Calculated properties

Task: estimate the r²SCAN+D3(BJ) result for a two-dimensional structure of rhombohedral ZnTe (zinc telluride) in R-3m (2 layers).
Answer: electron effective mass m* 0.11 mₑ

Q: What does HSE give for rhombohedral intermetallic NiCu4Al2(11-20) surface in R3m (6.6 Å film)?
A: The density of states within about 0.2 eV of the Fermi energy is 0.264 states/eV per atom.

Q: What does HISS+SOC give for a two-dimensional structure of Hf2Pt3S7Se3 (remark: doubtful)?
A: The EA is 4.4 eV.

Q: What does GGA-PBEsol give for a Cr substitutional on Mn (CrMn) in tetragonal intermetallic MnNi6Ga in P4/mmm (1 in 4)?
A: The cell parameter a is 3.516 Å, the c-axis length is 6.995 Å, the ⟨d⟩ from the doped site to its 12 NNs is 2.447 Å and the ΔV_atom/V_atom is -0.366 %.

Q: What does GGA-PBEsol give for orthorhombic intermetallic Ti5Nb in Amm2?
A: The lowest Γ-point phonon frequency excluding acoustic modes (imaginary reported as negative) is 79.33 cm-1.

Task: estimate the GGA-PBEsol result for a slab model of the (001) surface of intermetallic Mg4Y3Cu2 (about 8 Å thick (on the ordered crystal's own axes)).
Answer: WF 3.2 eV

Q: What does r²SCAN give for a Tl substitutional on In (TlIn) (site 1 of 2) in tetragonal ordered Hf0.5Ti0.5NiCuIn in P-4m2 (1 in 8)?
A: The cell parameter a is 4.390 Å, the c-axis length is 6.224 Å, the ⟨d⟩ from the doped site to its 8 NNs is 2.767 Å and the ΔV_atom/V_atom is 0.279 %.

Task: estimate the HSE result for Ni3GeSe4 in I-42m.
Answer: calculated energy band gap 0.0 eV

Q: What does r²SCAN give for a (100) slab of tetragonal V4N3 (vanadium nitride) in I4/mmm (4.0 Å film)?
A: The WF is 3.4 eV.

Task: estimate the r²SCAN result for Ge substituting for Sb in CaZnSbH in R-3m (1 in 8).
Answer: calculated maximum gap around the Fermi energy 0.597 eV and calculated HOMO-LUMO gap 0.000 eV

Q: What does r²SCAN+D3(BJ) give for a Zn substitutional on Ag (ZnAg) (3-fold site) in monoclinic Ca2RuAg3O6 (calcium ruthenium silver oxide) in C2/m (1 in 9) (remark: not the ground state; doubtful: it includes the strain energy of another functional's geometry)?
A: The substitutional energy is -1.3 eV.

Task: estimate the r²SCAN result for a (100) slab of tetragonal SrIrNiSb2 (strontium iridium nickel antimonide) in P4/nmm (6.8 Å film).
Answer: density of states within about 0.2 eV of the Fermi energy 0.747 states/eV per atom

Task: estimate the HSE result for the (10-11) surface of Ta4Mo in R-3m (11.5 Å film).
Answer: density of states within about 0.2 eV of the Fermi energy 0.677 states/eV per atom

Q: What does HSE give for tetragonal intermetallic RhCo8(100) surface in I4/mmm (3.7 Å film)?
A: The WF is 4.1 eV.

Task: estimate the GGA-PBEsol result for a slab model of the (100) surface of intermetallic WPt2Ni (about 10 Å thick ({110} on the underlying tetragonal axes), with Mn for the outermost Ni).
Answer: density of states within about 0.2 eV of the Fermi energy 0.849 states/eV per atom, spin polarisation of the electronic states near the Fermi level -17.94 % and highest spin magnetic moment among all atomic sites 3.889 μB

Q: What does Hartree-Fock give for In substituting for Zn in La2ZnVO6 in R-3 (1 in 4)?
A: The total spin magnetic moment of the cell is 5 μB and the highest spin magnetic moment among all atomic sites is 1.350 μB.